amorphous Ba0.7Ti0.3O1.3 on 4H-SiC by r²SCAN with hybrid band edges (remark: a learned potential made the glass) -> valence band discontinuity (hole barrier) 1.658 eV
Ru₃Sr/amorphous alumina by r²SCAN with HSE06 band edges (remark: a learned potential made the glass; doubtful) -> EF − Ev at the interface 5.06 eV
crystalline Ti₃Pt/amorphous hafnium oxide, interfacial oxygen 2 nm⁻² by r²SCAN with HSE06 band edges (remark: a learned potential made the glass; doubtful) -> EF − Ev at the interface 4.33 eV
AlB2-type ThNi₂(101̄0)/orthorhombic bismuth sulfide (100) by r²SCAN+rVV10 with HSE06 band edges (remark: this method failed a lab check: a barrier's change between two metals on one substrate) -> EF − Ev at the interface 1.53 eV
V₃Ta/amorphous alumina by r²SCAN with HSE06 band edges (remark: a learned potential made the glass; doubtful) -> EF − Ev at the interface 4.574 eV
trigonal platinum diselenide (0001)/rhombohedral bismuth selenide (0001) by r²SCAN+rVV10 with HSE06 band edges (remark: this method failed a lab check: a barrier's change between two metals on one substrate) -> EF − Ev at the interface 0.69 eV
CrTc/amorphous zirconia by r²SCAN with HSE06 band edges (remark: a learned potential made the glass; doubtful) -> EF − Ev at the interface 3.788 eV
amorphous Be0.6Hf0.4O1.4 on 4H-SiC by r²SCAN with hybrid band edges (remark: a learned potential made the glass) -> valence band discontinuity (hole barrier) 2.42 eV
Al3Pt on amorphous ZrO2 by r²SCAN with HSE06 band edges (remark: a learned potential made the glass; doubtful) -> EF − Ev at the interface 4.261 eV
interface between amorphous dysprosium orthogallate and gallium nitride by r²SCAN with hybrid band edges (remark: a learned potential made the glass; 4f levels left out) -> valence band discontinuity (hole barrier) 1.196 eV
crystalline V₃ScN₄/amorphous alumina by r²SCAN with HSE06 band edges (remark: a learned potential made the glass; doubtful) -> EF − Ev at the interface 4.633 eV
Ni3Ti on amorphous SiO2 by r²SCAN with HSE06 band edges (remark: a learned potential made the glass; doubtful) -> EF − Ev at the interface 5.14 eV